[r2SCAN on r2SCAN+rVV10 geometries] (2×1)-reconstructed Si(100) surface with each dimer atom capped by one H, Cl atom (bonded to Si of the surface) of reacted SOCl2 (split into ClOS (on Si) and Cl (on Si)), θ = 0.85 nm⁻² (remark: other products may be lower): Bader charge of Cl (ground state) = -0.75 e, Bader charge of Cl (with the core hole, counting its charge) = -0.02 e, adsorbate's gain of Bader electrons with the core hole (which overstates the charge transfer) = 0.24